formula  symmetry  system  functional  remark  result  lab value
MnZnS$_2$  P3m1, trigonal  Sn atom occupying a Mn lattice site, site fraction 1/9  DFT (PBEsol)  not the ground state  lattice parameter along the a axis 3.859 Å; unit cell dimension c 6.406 Å; mean distance between the dopant and its 4 nearest neighbours 2.694 Å; ΔV$_{atom}$/V$_{atom}$ 1.908 %  -
ordered MgTe$_{0.75}$Se$_{0.25}$  P$\bar{4}$3m, cubic  -  DFT (PBE)  -  mean electronic dielectric constant ε$_∞$ 5.340; directionally averaged long-wavelength refractive index 2.311; refractive index difference n$_e$ − n$_o$ 0.000  -
LaYO3  R32  (10-10) surface, 6.9 Å film  WC  doubtful: it includes the strain energy of another functional's geometry  surface energy per unit area 1.0 J m-2  -
γ-dimagnesium silicate  -  -  DFT (PBEsol)  -  lattice parameter along the a axis 8.077 Å  a = 8.09 Å (spinel)
ThCr2Si2-type LaPd$_2$As$_2$  -  (100) slab, thickness t = 6.5 Å  MACE-MPA-0 (machine-learned potential)  -  surface energy per unit area 1.0 J m-2  -
LiFeAs (lithium iron arsenide)  -  (100) film, thickness ≈ 8 Å, Na substituted for the outermost Li  DFT-LDA  -  workfunction 3.3 eV  -
PtInAl  F$\bar{4}$3m, cubic  neutral Al-on-Pt antisite defect, simulation box of 24 atoms  DFT (PBEsol)  -  D(E) averaged from about 0.4 eV below to about 0.4 eV above E$_F$ 0.369 states/eV per atom  -
Sb$_2$Te$_3$ (antimony tritelluride)  R$\bar{3}$m, rhombohedral  sheet, layer count 1  DFT (r2SCAN)  -  calculated minimum direct band gap 1.046 eV  -
wurtzite CdTe  P63mc  (10-10) surface, 8.1 Å film  HSE06@PBE  -  ionisation energy 5.8 eV  CdTe (F-43m): ionisation energy = 5.8 eV
ordered W$_{0.5}$Mo$_{0.5}$N  P3m1, trigonal  -  DFT (PBEsol)  -  bulk modulus 302 GPa  -
NbAsP  C2/m, monoclinic  (100) slab, thickness t = 16.1 Å  DFT (PBEsol)  doubtful: it includes the strain energy of another functional's geometry  surface energy per unit area 1.7 J m-2  -
Ti3O5  Cmcm  (001) surface, 9.9 Å film  DFT (r2SCAN)  -  D(E) averaged from about 0.2 eV below to about 0.2 eV above E$_F$ 0.341 states/eV per atom; spin polarization P close to the Fermi level 8.48 %; maximum spin magnetic moment on a single atom 0.449 Bohr magnetons  -
PbAs$_2$O$_6$  P$\bar{3}$1m, trigonal  (11$\bar{2}$0) slab, thickness t = 5.0 Å  SevenNet-l3i5 (machine-learned potential)  -  surface energy per unit area 0.4 J m-2  -
HfNbSe$_4$  P2/m, monoclinic  -  DFT-LDA  -  calculated energy gap 0.0 eV  -
w-BN  P63mc  neutral B vacancy, 36-atom cell  PBE+D3  doubtful: the moment doesn't fit the electron count, so bands are partly filled on this k-mesh  total magnetic moment per cell 1.875 Bohr magnetons; maximum spin magnetic moment on a single atom 0.589 Bohr magnetons  -
SnWO$_4$ (stannous tungstate)  I4$_1$md, tetragonal  (110) slab, thickness t = 4.8 Å  DFT (PBEsol)  doubtful: the cells may differ in a second way, such as a distortion that only some of them made, so their differences needn't come from the stated change  ionisation energy 6.3 eV  -
ordered Sn$_{0.125}$Ge$_{0.875}$  Amm2, orthorhombic  -  r²SCAN+rVV10  -  D(E) averaged from about 0.4 eV below to about 0.4 eV above E$_F$ 0.040 states/eV per atom  -
Ni$_3$Cd$_3$S$_4$  Pm, monoclinic  P atom occupying a S lattice site (next to 1 Ni), x_P = 25%  DFT (PBE)  -  D(E) averaged from about 0.4 eV below to about 0.4 eV above E$_F$ 0.494 states/eV per atom  -
ordered Ge$_{0.25}$Si$_{0.75}$O$_2$  Immm, orthorhombic  Fe atom occupying a Si lattice site (site 1 of 2), site fraction 1/9  DFT (r2SCAN)  -  lattice parameter along the a axis 5.488 Å; unit-cell edge length b 5.993 Å; unit cell dimension c 6.030 Å; mean distance between the dopant and its 6 nearest neighbours 1.857 Å; ΔV$_{atom}$/V$_{atom}$ 1.081 %  -
chalcopyrite AgGaSe2  I-42d  -  DFT (PBEsol)  -  lattice parameter along the a axis 5.926 Å; unit cell dimension c 11.15 Å  a = 5.985, c = 10.9 Å (chalcopyrite, 298 K)
halite (table salt)  -  (110) slab, thickness t = 8.0 Å  HSE06@PBE  -  ionisation energy 7.4 eV  NaCl (Fm-3m): ionisation energy = 8.54 eV (photoelectric threshold)
In$_2$NP  R3m, rhombohedral  neutral H interstitial, 28-atom supercell, referenced to the pure elements  DFT (PBEsol)  -  formation enthalpy -0.4 eV  -
Mo$_2$CoS$_4$  C2/m, monoclinic  (001) slab, thickness t = 10.8 Å  DFT (r2SCAN)  -  workfunction 5.3 eV  -
Nb$_3$CN$_2$  C2/m, monoclinic  -  PET-OMat-S (machine-learned potential)  -  bulk modulus 281 GPa  -
La$_9$Pd$_2$Pt$_4$  P1, triclinic  -  SevenNet-l3i5 (machine-learned potential)  -  S-wave velocity of the polycrystalline material 0.811 km/s; Debye characteristic temperature from elastic data 90.31 K  -
NaLi$_2$H$_3$  P$\bar{3}$m1, trigonal  (10$\bar{1}$0) slab, thickness t = 10.5 Å  HSE06@PBE  -  electron affinity (EA) 1.2 eV  -
InGaBP$_3$  P3m1, trigonal  neutral Ga-on-P antisite defect (next to 3 B), 24-atom supercell, referenced to the pure elements  MACE-MPA-0 (machine-learned potential)  -  formation enthalpy -0.1 eV  -
YAlN$_2$  R3m, rhombohedral  (11$\bar{2}$0) slab, thickness t = 6.8 Å  DFT (PBE)  -  ionisation energy 3.5 eV  -
Li$_2$CuSn  F$\bar{4}$3m, cubic  Ni atom occupying a Cu lattice site, x_Ni = 25%  DFT (r2SCAN)  -  lattice parameter along the a axis 6.218 Å; ΔV$_{atom}$/V$_{atom}$ -1.534 %  -
ErTaO$_4$ (erbium orthotantalate)  I$\bar{4}$m2, tetragonal  (100) slab, thickness t = 4.0 Å  DFT (PBEsol)  -  average nearest-neighbour interatomic distance 1.955 Å; slab thickness between the outermost nuclei 3.133 Å; shortest interatomic contact 1.824 Å  -
ordered Hf$_{0.5}$Zr$_{0.5}$GeO$_4$  I$\bar{4}$, tetragonal  -  DFT (PBEsol)  -  excess enthalpy over a mechanical mixture of I41/a HfGeO$_4$ and I41/a ZrGeO$_4$ 0.362 meV per atom  -
Pt2GeSi  P21/m  -  DFT (PBE)  -  lattice parameter along the a axis 5.733 Å; unit-cell edge length b 3.686 Å; unit cell dimension c 6.114 Å; lattice parameter β (conventional cell) 90.34 deg  -